First-principles data

formula; space group; system; method; result
MnFeP4O12; #15; -; r2SCAN+U; mass-specific isochoric heat capacity at 298 K 0.671 J g⁻¹ K⁻¹
Sr2GeTe2S2; #11; at 300 K; r2SCAN+rVV10; "cubic force at classical thermal amplitudes (% of harmonic) 20; percent of heat-carrying phonon scattering due to four-phonon processes 16; percentage contribution of tunneling to thermal conductivity 21"
Ag3PS4; #218; conduction-band electrons; r2SCAN + SOC; maximum power factor per unit relaxation time (PF/τ) for Seebeck magnitudes ≥ 100 μV/K at 900 K 11 ×10¹⁰ W/(m K² s)
Sc4RhIr2; #166; -; DFT (r2SCAN); phonon energy at 50% accumulation of the 77 K electrical resistivity 12 meV
ZrSeS2; #11; at 600 K; r2SCAN+rVV10; "median phonon group velocity (heat-carrying modes, minimum-κ direction) 1.4 km/s; median phonon scattering time for heat-carrying modes in the direction of poorest heat conduction 36 ps"
Co3Cr4(PO4)6; #2; -; r2SCAN+U; "Co-projected mean phonon frequency 198 1/cm; Cr-projected mean phonon frequency 317 1/cm; P-projected mean phonon frequency 645 1/cm; O-projected mean phonon frequency 534 1/cm"
AgMg2InSe4; #121; -; r2SCAN+rVV10; "percent change in lattice parameter a per 1% change in volume 0.29; axial strain εc (%) at a volume strain of 1% 0.41"
Y3GaSi3; Imm2; -; DFT (r2SCAN); "Drude plasma frequency in the a direction 4.3 eV; b-axis plasma energy 2.5 eV; plasma frequency ωp along c 2.5 eV"